Computed values

When KLaIn2Br6 (R3) is calculated with hybrid DFT (HSE06), the volume is 41.6 Å³/atom.
When Hf3TeSe2H3I3 (Cm) is calculated with HSE06+D3, the mean distance from Te to its 6 nearest neighbours is 2.889 Å and the mean distance from Se to its 6 nearest neighbours is 2.714 Å.